Computed values

KSc3Se4 (R-3m) by r2SCAN -> bulk modulus B 60 GPa
CuInTe2 (I-42d) by HSE06 -> net magnetic moment μ 0.0 μB/atom
Pr5Co19B6 (P6/mmm) by r²SCAN+DMFT at 600 K with a fixed double counting, paramagnetic, with an assumed rate for phonons -> electrical resistivity at 600 K from dynamical mean-field theory 104 uOhm cm
Ca2N (R-3m) by r2SCAN -> electrical resistivity of a square nanowire 8 nm wide at 300 K (r2SCAN, with any SOC correction) 26.2 uOhm cm, r2SCAN Drude scattering time τ of electrons at 300 K, including any SOC correction 62.7 fs, ρ_ph(77 K) from Ziman's formula (r2SCAN, with any SOC correction) 0.88 uOhm cm, plasma energy ħω_p calculated with r2SCAN, including any SOC shift 2.82 eV, phonon-limited TCR at 300 K (r2SCAN, including any SOC correction) 0.410 % per K, electrical resistivity anisotropy ratio (max/min) 21.33
GeSiO4 (P3121) by HSE06 -> calculated E_gap 6.5 eV
Sc4BSe3 (R-3m) by r2SCAN -> hyperbolic bandwidth 0.00 eV, chroma in the L*a*b* color space 17, CIE L* 65, CIELAB red–green component 11, CIELAB yellow-blue coordinate b* 13, smallest principal value of ħω_p 2.07 eV
ordered ZnSe0.2S0.8 (I-4) by a learned potential, harmonic, on a structure that the potential relaxed and DFT didn't -> wavenumber of the lowest-lying q = 0 optical phonon computed with an ML potential (negative for an unstable mode) 90 cm-1, ω_max(Γ) (MLIP, no LO-TO splitting) 340 cm-1, MLIP-predicted frequency of the softest cell-doubling mode (negative for an unstable mode) 59 cm-1, imaginary soft-mode frequency from an ML potential (most negative value, 0 if none) 0 cm-1, maximum phonon frequency (machine-learning potential) 354 cm-1, ⟨ω_ph⟩ (ML potential) 206 cm-1
K2MgSnTe4 (I-42m) by r2SCAN -> electron effective mass m* 0.45 m_e
Dy3CrO6 (R-3) by r2SCAN -> integrated intensity of the strongest infrared band 1700 km/mol per formula unit, total IR intensity per unit volume 59.05 km/mol per Å³, fraction of the total IR intensity in the strongest line 22 %, maximum zone-center phonon frequency without the nonanalytic correction 637 cm-1
RhSnS (P21/c) by r²SCAN's bands fitted to HSE06's (with spin-orbit coupling) -> SOC-included HSE06 gap of the input bands 0.54 eV
CdSn2As2 (R-3m) by Eliashberg theory (on r²SCAN's linear response, with PBEsol's spin-orbit correction) -> r2SCAN electronic specific heat coefficient γ, including any spin-orbit correction 4.47 mJ/(mol K²), anisotropic Eliashberg T_c (r2SCAN, with any spin-orbit correction) 0.6 K, electron-phonon coupling constant λ 0.47, isotropic Migdal–Eliashberg critical temperature 0.6 K, clean-limit London penetration depth (r2SCAN, with any spin-orbit correction) 49 nm, ξ_clean (r²SCAN, incl. spin-orbit coupling correction, if any) 1518 nm
In2ZrSe3 (P21/m) by HSE06 -> calculated E_gap 0.6 eV
Zr4Pt2N (Fd-3m), element: Pt by PBEsol, harmonic -> softest optical mode frequency at q = 0 in GGA-PBEsol (negative if unstable) 43 cm-1, PBEsol maximum zone-center phonon frequency without the nonanalytic term 482 cm-1, min ω_ph(q) over cell-doubling q (PBEsol, < 0 if imaginary) 11 cm-1, PBEsol frequency of the most unstable phonon mode (negative, or 0 if no mode is unstable) 0 cm-1, PBEsol highest phonon frequency ω_max 482 cm-1, centroid of the PBEsol phonon density of states 190 cm-1
Sr4BiNTe(1 1 0) surface (I4mm) by r²SCAN+rVV10 -> surface formation energy 0.7 J m-2
In2SiTe (I-42d), temperature: 300 by Boltzmann equation in r²SCAN+rVV10 -> κ_l,avg (300 K, phonon BTE, r2SCAN) 6.10 W m⁻¹ K⁻¹, smallest principal value of the lattice thermal conductivity tensor at 300 K from the Boltzmann transport equation with r²SCAN 5.39 W m⁻¹ K⁻¹, κ_L anisotropy (max/min) at 300 K from the r²SCAN phonon BTE 1.20, r2SCAN Boltzmann-equation mean phonon linewidth relative to frequency at 300 K 0.80 %, fractional contribution of intermode tunnelling to κ_ph at T = 300 K from the phonon Boltzmann equation in r2SCAN 1.00 %
Ba3Sr4O7 (R-3m) by r2SCAN -> formation energy -2.9 eV per atom
AgZn2InPo4 (I-42m) by r2SCAN -> net magnetic moment μ 0.0 μB/atom
InTa2Se4 (P-6m2) by r²SCAN, from the Fermi surface -> mean plasma frequency 2.13 eV
wurtzite-kesterite Cu2ZnSnS4 by HISS -> calculated HISS band gap 1.84 eV, calculated smallest vertical gap relative to the band gap E_g, both from HISS 0.00 eV
Nb3AlC2 (P63/mmc) by PBEsol -> crystal density 6.91 g/cc, energy above the convex hull of competing phases -11 meV/atom, total DOS at the Fermi energy 0.28 per eV per atom
HoCrTeO6 (P-31c) by Boltzmann equation in r²SCAN+U (remark: without scattering by spins) -> ratio of maximum to minimum directional lattice thermal conductivity at 300 K from the Boltzmann transport equation with r2SCAN+U 1.19, κ_lat along the lowest-conductivity axis (T = 300 K, BTE, r²SCAN+U) 10.71 W m⁻¹ K⁻¹, mean phonon thermal conductivity κ_ph at 300 K calculated using r2SCAN with a Hubbard U correction 12.09 W m⁻¹ K⁻¹
PbCuAsO4 (P-1) by r²SCAN+U -> volume 15 Å³ per atom
tetragonal BaTiO3 by r²SCAN+rVV10 -> crystal density 6.05 g/cc, energy above the convex hull of competing phases -47 meV/atom, crystal binding energy relative to isolated atoms 6.63 eV per atom; vs lab value: density = 6 g/cm³ (300 K)
Heusler Co2TiAl (Fm-3m) by r2SCAN -> modulus of elasticity in shear 122 GPa, Young's modulus E 297 GPa